Simulation summary

1. SrCaF5 in P4/mmm: r2SCAN meta-GGA size of the Ca NMR quadrupolar coupling CQ 0.476 MHz, highest pure quadrupole resonance frequency of calcium 0.102 MHz